crystal  space group  system  functional  remark  result  observed
CoPt2NiSi4  #6  -  DFT-PBE  -  atomic volume 13.7 Å³ per atom  -
cubic SrHfO3  Pm-3m  -  DFT-PBE  without LO-TO splitting  highest optical phonon frequency at Γ 567 cm-1  -
Bi4Sb2Te9  -  2D sheet, biaxial in-plane strain ε = +1%  DFT-PBEsol  -  energy relative to the unstrained structure 1.424 meV per atom; average in-plane stress (tensile positive) 0.700 N/m  -
lithium bromide  #221  -  GW (G0W0@PBE)  -  calculated lowest direct band-gap energy E_dir 5.517 eV  LiBr (Fm-3m): band gap 7.9 eV
gamma-CuI  F-43m  -  PW91  -  Voigt–Reuss–Hill shear modulus 14.95 GPa; Hill-averaged Young's modulus 39.84 GPa; elastic stiffness coefficient c11 51.17 GPa; elastic stiffness coefficient c12 33.76 GPa; elastic stiffness coefficient c44 21.48 GPa  C11 45.1 GPa (sphalerite), C12 30.7 GPa (sphalerite), C44 18.2 GPa (sphalerite)
ScInO3  #161  under biaxial strain of +2% in the (0001) plane  PET-OMAD-S (machine-learned potential)  -  energy relative to the unstrained structure 8.768 meV per atom; mean in-plane stress σ∥ (positive = tensile) 5.869 GPa  -
AuAgIn  P63/mmc  -  DFT-PBEsol  -  ρ 12.61 g/cm³; average nearest-neighbour interatomic distance 2.771 Å; unit-cell parameter a 4.736 Å; lattice parameter c 5.689 Å; average distance from the Ag site to its 11 nearest neighbors 2.944 Å  -
Ta4Nb3C7  #166  under biaxial strain of -1% in the (0001) plane  DFT-PBE  -  ε⊥ (normal to the (0001) plane) 0.707 %  -